Crystal  Space group  System  Functional  Remark  Result
SiGe₃H  -  2D form, with Br for the outermost H  LDA  -  electron affinity 5.44 eV
WMoN₂  No. 58  (1 0 0) surface plane, 4.9 Å film  PBEsol  doubtful: it includes the strain energy of another functional's geometry  surface energy 2.17 J/m2
NaMnFeAs₂  No. 67  -  PBEsol  -  net moment 0.60 μB/atom
Mg₂Cd₃HgTe₆  No. 5  -  PET-MAD-S 1.6+D3(BJ) (machine-learned potential)  -  volume 34.1 Å³/atom
Nb₂AsP  No. 8  -  PET-MAD-S 1.6 (machine-learned potential)  -  energy of formation -0.95 eV/atom
TiMo₂SnS₈  No. 12  -  PET-MAD-S 1.6 (machine-learned potential)  -  energy of formation -0.82 eV/atom
Si₂CGe  No. 115  Sb incorporated on the Ge sublattice (SbGe), 1 in 8  PBEsol  -  density of states within about 0.4 eV of the Fermi level 0.167 states/eV per atom
Ga₃Te₂Se  -  neutral vacancy on the Ga sublattice (VGa) (site 6 of 6) in a sheet, 36-atom cell, from the pure elements  PBEsol  -  defect formation energy 2.71 eV
Ti₂CoNiSi₂  No. 31  (1 0 0) surface plane, 3.7 Å film  PW91  -  work function 4.27 eV
FeCoPt₂  No. 47  (1 1 0) surface plane, 4.3 Å film  MACE-MPA-0 (machine-learned potential)  -  surface energy 1.70 J/m2
Nb3MoCN2  I4mm  (100) surface, 6.5 Å film  r2SCAN  -  mean distance to the nearest neighbour 2.094 Å; distance between the film's outermost nuclei 4.811 Å; shortest distance between two atoms 2.026 Å
PtNiGeSi  No. 11  -  PBE  doubtful: it includes the strain energy of another functional's geometry  energy of formation -0.46 eV/atom
ScAlN₂  No. 156  Si incorporated on the Al sublattice (SiAl), 25% Si  PBE  -  lattice constant a 3.295 Å; lattice constant c 5.327 Å; mean distance from the doped site to its 4 nearest neighbours 1.823 Å; change in volume per atom -0.578 %
Zr₂HO₃  No. 224  -  PBE  -  energy of formation -2.50 eV/atom
monoclinic InSe  No. 12  2D form, 3 layers  LDA  -  ionization energy 5.64 eV
Pb₃CdTe₄  No. 166  -  PBEsol  doubtful: the gap is so narrow that the bands may be inverted  hole mass (harmonic mean over directions) 0.229 m_e